Calculated properties

NiAl (space group Pm-3m), cleavage on the (211) plane, cut between atomic planes 1.17 Å apart, with Ni and Al outermost on both sides | PBEsol on rescaled r²SCAN geometries (remark: not checked against measurements) | work of cleavage into two relaxed (1×1) surfaces: 4.40 J m⁻² | rigid decohesion energy (sum over both surfaces, no relaxation): 4.68 J m⁻² | ideal cleavage strength (rigid separation, estimated at the opening where the r2SCAN stress peaks): 27.6 GPa